Simulation summary

| Compound | System | Functional | Remark | Result |
|---|---|---|---|---|
| non-crystalline In-Zn oxide of metal composition In:Zn = 1:3 | O atom (bonded to 1 In and 3 Zn; 3.03 Å from the defect) at an O vacancy holding one H (charge -1; as H on metal; the missing O was bonded to 1 In and 3 Zn; nearest metals Zn at 1.5 Å, Zn at 1.9 Å, In at 2.2 Å, Zn at 2.7 Å and Zn at 2.9 Å) | LAK on r2SCAN geometries | such values missed their lab check; a learned potential made the glass; it may ionize in a larger cell; metals trap two of the electrons, and in HSE06 such forms are almost never as stable as charge +1; the sign means little, as η is near 1 | ¹⁷O quadrupolar coupling constant C_Q -2.79 MHz |
| amorphous In-Ga-Zn-O (In:Ga:Zn = 2:1:3) | O atom (bonded to 3 In and 1 Zn; 3.45 Å from the defect) at interstitial H (charge +1; as a hydroxyl; nearest metals In at 2.7 Å, In at 2.8 Å, Zn at 2.8 Å, Zn at 2.8 Å and Ga at 3.1 Å) | r²SCAN | such values missed their lab check; a learned potential made the glass; includes a lasting rearrangement of the glass | ¹⁷O quadrupolar coupling constant C_Q -0.35 MHz; electric field gradient asymmetry parameter 0.86 |